Crystal	System	Method	Remark	Result
low-cristobalite SiO<sub>2</sub> (101) facet terminated by single silanols at 4.9/nm²	O atom (in a molecule with no bond to the surface; bonded to C and Si; accepting an H bond from O; one of 4 alike) of intact adsorbed Si(OEt)4, surface concentration Γ = 0.61 nm⁻²	r2SCAN+rVV10	-	d_O-C 1.45 Å; d_O-Si 1.63 Å; H-to-acceptor distance in the hydrogen bond received from oxygen 2.08 Å; vertical position with respect to the top non-H surface atom prior to adsorption 1.9 Å
pristine Mo(110)	O atom (in C8H10O2Ru; bonded to C, and to 2 Mo of the surface; one of 2 alike) of the adsorbed product of the step Ru(dmbd)(CO)3 → Ru(dmbd)(CO)2* + CO* (dmbd = 2,3-dimethylbutadiene), surface concentration Γ = 0.89 nm⁻²	r2SCAN+rVV10	the product may have lower forms	d_O-C 1.34 Å; shortest adsorbate–surface O–Mo distance 2.17 Å; distance from O to the farthest surface Mo atom bonded to it 2.32 Å; vertical position with respect to the top non-H surface atom prior to adsorption 1.8 Å
Ru(0001), with a full layer of H in fcc hollows	O atom (in CH3O; bonded to C, and to 3 Ru of the surface) of reacted HCHO (turned into CH3O (with H from the slab, on Ru)), coverage 0.99 per nm²	r2SCAN+rVV10	other products may be lower	d_O-C 1.42 Å; shortest adsorbate–surface O–Ru distance 2.13 Å; distance from O to the farthest surface Ru atom bonded to it 2.14 Å; vertical position with respect to the top non-H surface atom prior to adsorption 1.5 Å
(111)-oriented CoSi<sub>2</sub> with a bare surface ending in the atomic planes Si, Co, Si	O atom (bonded to C, and to Si of the surface) of intact adsorbed acetic acid, surface concentration Γ = 0.91 nm⁻²	r2SCAN+rVV10	at best metastable, as a reacted form is lower	d_O-C 1.26 Å; O–Si bond length to the surface 1.81 Å; vertical position with respect to the top non-H surface atom prior to adsorption 1.7 Å
bare (001) surface of C54-TiSi<sub>2</sub>	O atom (bonded to C, and to Ti of the surface) of intact adsorbed hexafluoroacetylacetone (enol), surface concentration Γ = 0.64 nm⁻²	r2SCAN+rVV10	the thin slab distorts; the surface is metastable, as it has a lower form	d_O-C 1.31 Å; O–Ti bond length to the surface 1.91 Å; vertical position with respect to the top non-H surface atom prior to adsorption 2.0 Å
amorphous Al2O3 with 7.2 OH per nm²	O atom (bonded to C) of intact adsorbed RuCpEt(CO)2, coverage 0.90 per nm²	r2SCAN+rVV10	one small patch, and a learned potential made the glass; the surface is metastable, as it has a lower form	d_O-C 1.15 Å; vertical position with respect to the top non-H surface atom prior to adsorption 3.9 Å
bare Si(100), with buckled dimers (p(2×2))	O atom (bonded to C, and to Si of the surface) of intact adsorbed acetylacetone (enol), coverage 0.85 per nm²	r2SCAN+rVV10	at best metastable, as a reacted form is lower	d_O-C 1.38 Å; O–Si bond length to the surface 1.69 Å; vertical position with respect to the top non-H surface atom prior to adsorption 1.3 Å
bare W(110)	O atom (in C5O5W; bonded to C, and to 2 W of the surface) of the adsorbed product of the step W(CO)6 → W(CO)5* + CO*, coverage 0.88 per nm²	r2SCAN+rVV10	the product may have lower forms	d_O-C 1.39 Å; shortest adsorbate–surface O–W distance 2.11 Å; distance from O to the farthest surface W atom bonded to it 2.26 Å; vertical position with respect to the top non-H surface atom prior to adsorption 1.7 Å
gaseous trimethoxy(phenyl)silane (SiPh(OMe)3)	O atom (bonded to C and Si; one of 3 alike), isolated gas-phase molecule	r2SCAN+rVV10	-	d_O-C 1.42 Å; d_O-Si 1.63 Å
gaseous tris(acetylacetonato)rhodium (Rh(acac)3)	O atom (bonded to C and Rh; one of 6 alike), isolated gas-phase molecule	r2SCAN+rVV10	-	d_O-C 1.27 Å; d_O-Rh 2.00 Å
hydroxylated MgO(111) (13.1 bridging OH/nm²)	O atom (in C2F3O2; bonded to C; accepting 2 H bonds from O) of the adsorbed product of the step OH* + CF3COOH → O2CCF3* + H2O, surface concentration Γ = 1.09 nm⁻²	r2SCAN+rVV10	the product may have lower forms	d_O-C 1.22 Å; shortest H-bond length H···A (accepted from O) 1.89 Å; vertical position with respect to the top non-H surface atom prior to adsorption 2.1 Å
bare Cu(111)	O atom (in C5O5W; bonded to C; one of 5 alike) of reacted W(CO)6 (split into C5O5W (on Cu) and CO (on Cu)), coverage 1.14 per nm²	r2SCAN+rVV10	other products may be lower	d_O-C 1.15 Å; vertical position with respect to the top non-H surface atom prior to adsorption 5.5 Å
(0001) face of beta-Si<sub>3</sub>N<sub>4</sub> bearing 6.0 NH<sub>2</sub> and 6.0 NH species per square nanometre	O atom (bonded to C and Al; accepting 2 H bonds from N) of intact adsorbed AlMe2(OiPr), surface concentration Γ = 0.67 nm⁻²	r2SCAN+rVV10	-	d_O-C 1.42 Å; d_O-Al 1.77 Å; shortest H-bond length H···A (accepted from N) 2.01 Å; vertical position with respect to the top non-H surface atom prior to adsorption 1.6 Å
pristine Ir(111)	O atom (bonded to C, and to Ir of the surface) of intact adsorbed CF3COOH, surface concentration Γ = 0.98 nm⁻²	r2SCAN+rVV10	-	d_O-C 1.34 Å; O–Ir bond length to the surface 2.05 Å; vertical position with respect to the top non-H surface atom prior to adsorption 2.0 Å
Si<sub>0.5</sub>Ge<sub>0.5</sub>(100)-(2×1):H with one H per dimer atom	O atom (in C2H2F3O2; bonded to C, and to Si of the surface) of reacted CF3COOH (turned into C2H2F3O2 (with H from the slab, on Si)), surface concentration Γ = 0.82 nm⁻²	r2SCAN+rVV10	one random arrangement of the alloy; other products may be lower	d_O-C 1.39 Å; O–Si bond length to the surface 1.68 Å; vertical position with respect to the top non-H surface atom prior to adsorption 1.5 Å
hydroxylated monoclinic HfO2(-111), with 2.3 terminal OH and 2.3 bridging OH per nm²	O atom (in C5H7O2; bonded to C, and to Hf of the surface; accepting an H bond from O; one of 2 alike) of reacted acetylacetone (enol) (split into C5H7O2 (on Hf) and H (on O)), coverage 0.76 per nm²	r2SCAN+rVV10	other products may be lower	d_O-C 1.28 Å; O–Hf bond length to the surface 2.23 Å; H-to-acceptor distance in the hydrogen bond received from oxygen 1.72 Å; vertical position with respect to the top non-H surface atom prior to adsorption 0.4 Å
pristine Rh(111)	O atom (bonded to C, and to 2 Rh of the surface) of intact adsorbed HCHO, surface concentration Γ = 1.01 nm⁻²	r2SCAN+rVV10	-	d_O-C 1.38 Å; O–Rh bond length to the surface 2.12 Å; vertical position with respect to the top non-H surface atom prior to adsorption 1.7 Å
clean (-111) face of ZrO<sub>2</sub> in the monoclinic phase	O atom (bonded to C, and to Zr of the surface; accepting an H bond from O) of intact adsorbed acetylacetone (enol), surface concentration Γ = 0.75 nm⁻²	r2SCAN+rVV10	at best metastable, as a reacted form is lower	d_O-C 1.32 Å; O–Zr bond length to the surface 2.07 Å; H-to-acceptor distance in the hydrogen bond received from oxygen 2.09 Å; vertical position with respect to the top non-H surface atom prior to adsorption 1.0 Å
bare TiN (100) substrate	O atom (bonded to C; 6.2 Å above the adsorbate-free surface's top heavy atom) of intact adsorbed Mo(CO)6, surface concentration Γ = 0.86 nm⁻²	r2SCAN+rVV10	-	d_O-C 1.14 Å
4H-SiC	Ga<sub>Si</sub>-O<sub>i</sub> complex, 4H polytype, charge state +1, point group Cs	RPBE at r2SCAN's lattice	-	length of the defect's O-C bond 1.316 Å
AlN(0001), with NH2 on three in four of the top Al atoms and NH3 on the rest	O atom (bonded to C and Al; accepting 2 H bonds from N) of intact adsorbed AlMe2(OiPr), coverage 1.00 per nm²	r2SCAN+rVV10	the slab has an unscreened polarization field	d_O-C 1.42 Å; d_O-Al 1.76 Å; shortest H-bond length H···A (accepted from N) 1.87 Å; vertical position with respect to the top non-H surface atom prior to adsorption 2.1 Å